the La$_2$TiO$_5$ (001)/SiGe (110) heterojunction was studied in r2SCAN+rVV10 with HSE06 band edges, where its valence offset (film less substrate) equals -3.66 eV and its conduction offset (film less substrate) equals 0.424 eV.
Within r2SCAN+rVV10 with HSE06 band edges, Fm-3m NaI(110) on Pnma Ca2Sn(100) is found to have a valence offset (film less substrate) of -3.27 eV and a conduction offset (film less substrate) of 0.822 eV.
the CsAgO (110)/SrWO$_4$ (001) heterojunction was studied in r2SCAN+rVV10 with HSE06 band edges, where its valence offset (film less substrate) equals 2.66 eV and its conduction offset (film less substrate) equals -0.560 eV.
Within r2SCAN+rVV10 with HSE06 band edges, I-42d CuAlTe2(001) on R-3m NiBr2(0001) is found to have a valence offset (film less substrate) of 1.22 eV and a conduction offset (film less substrate) of 0.0498 eV.
Within r2SCAN+rVV10 with HSE06 band edges, the SiO$_2$ (110) [I$\bar{4}$2d]/InN (10$\bar{1}$0) heterojunction is found to have a valence offset (film less substrate) of -3.42 eV and a conduction offset (film less substrate) of 3.73 eV.
the MnO (100)/InAs (100) heterojunction was studied in r2SCAN+rVV10 with HSE06 band edges, where its valence offset (film less substrate) equals -0.973 eV and its conduction offset (film less substrate) equals 1.75 eV.
P4/nmm BiOCl(001) on P4/nmm BiOBr(001) was studied in r2SCAN+rVV10 with HSE06 band edges, where its valence offset (film less substrate) equals -0.311 eV and its conduction offset (film less substrate) equals 0.257 eV.
the BaO$_2$ (001)/CuInS$_2$ (110) heterojunction was studied in r2SCAN+rVV10 with HSE06 band edges, where its valence offset (film less substrate) equals -1.18 eV and its conduction offset (film less substrate) equals 1.49 eV.
Within r2SCAN+rVV10 with HSE06 band edges, the cubic GeTe (100)/Ba$_2$SnO$_4$ (001) heterojunction is found to have a valence offset (film less substrate) of 4.41 eV and a conduction offset (film less substrate) of 0.273 eV.
I-4 ZnGa2Se4(100) on P-4m2 Ga2AsP(001) [zincblende (100)] was studied in r2SCAN+rVV10 with HSE06 band edges, where its valence offset (film less substrate) equals -1.34 eV and its conduction offset (film less substrate) equals -0.668 eV.
the As$_2$O$_5$ (100)/BaSnO$_3$ (100) heterojunction was studied in r2SCAN+rVV10 with HSE06 band edges, where its valence offset (film less substrate) equals -1.71 eV and its conduction offset (film less substrate) equals -0.506 eV.
Within r2SCAN+rVV10 with HSE06 band edges, I4/mmm Th2N2Te(102) on Fm-3m NaCl(100) is found to have a valence offset (film less substrate) of 4.23 eV and a conduction offset (film less substrate) of -0.413 eV.
the KAs (010)/ZnO (0001)A heterojunction was studied in r2SCAN+rVV10 with HSE06 band edges, where its valence offset (film less substrate) equals 1.99 eV and its conduction offset (film less substrate) equals 0.814 eV.
Within r2SCAN+rVV10 with HSE06 band edges, the PtO$_2$ (010)/monoclinic Ga$_2$O$_3$ (100) heterojunction is found to have a valence offset (film less substrate) of 1.36 eV and a conduction offset (film less substrate) of -0.694 eV.
Within r2SCAN+rVV10 with HSE06 band edges, the Bi$_2$Se$_3$ (0001)/hexagonal CdSe (10$\bar{1}$0) heterojunction is found to have a valence offset (film less substrate) of -0.167 eV and a conduction offset (film less substrate) of -1.40 eV.
the WS$_2$ (0001)/InP (110) heterojunction, fit 3 was studied in r2SCAN+rVV10 with HSE06 band edges, where its valence offset (film less substrate) equals 0.0910 eV and its conduction offset (film less substrate) equals 0.213 eV.
Within r2SCAN+rVV10 with HSE06 band edges, the BaMg$_2$As$_2$ (0001)/KF (100) heterojunction is found to have a valence offset (film less substrate) of 6.66 eV and a conduction offset (film less substrate) of -0.162 eV.
I4/mmm Ba2HfS4(001) on P21 HfZrO4(001) [ferroelectric hafnia (100)] was studied in r2SCAN+rVV10 with HSE06 band edges, where its valence offset (film less substrate) equals 2.09 eV and its conduction offset (film less substrate) equals -2.00 eV.
the KBr (110)/CaCrO$_4$ (100) heterojunction was studied in r2SCAN+rVV10 with HSE06 band edges, where its valence offset (film less substrate) equals 1.13 eV and its conduction offset (film less substrate) equals 3.09 eV.
the InSb (110)/Ag$_2$O (110) heterojunction was studied in r2SCAN+rVV10 with HSE06 band edges, where its valence offset (film less substrate) equals 0.811 eV and its conduction offset (film less substrate) equals -0.131 eV.
the LiI (100)/CaSO$_4$ (010) heterojunction was studied in r2SCAN+rVV10 with HSE06 band edges, where its valence offset (film less substrate) equals 2.74 eV and its conduction offset (film less substrate) equals -0.514 eV.
Within r2SCAN+rVV10 with HSE06 band edges, the MgF$_2$ (100)/BaSnO$_3$ (100) heterojunction is found to have a valence offset (film less substrate) of -3.26 eV and a conduction offset (film less substrate) of 3.79 eV.
Within r2SCAN+rVV10 with HSE06 band edges, the SnSe$_2$ (0001)/hexagonal MoTe$_2$ (0001) heterojunction is found to have a valence offset (film less substrate) of -0.817 eV and a conduction offset (film less substrate) of -0.757 eV.
P-43m Cu3TaSe4(110) on F-43m AlSb(110) was studied in r2SCAN+rVV10 with HSE06 band edges, where its valence offset (film less substrate) equals -0.755 eV and its conduction offset (film less substrate) equals 0.0857 eV.